* wurtzite ZnO (P63mc), F on O's site next to a vacancy of Zn, charge +1, spin 1, about Cs symmetry, nucleus: Zn with 4 O at 1.94 to 2.00 Å, 2.0 Å from the atom with the most spin, mean of 2 alike: PBEsol on HSE06 geometries CQ(⁶⁷Zn) 11.4 MHz, spin-up minus spin-down electron count in the atom's Voronoi cell 0.016 electrons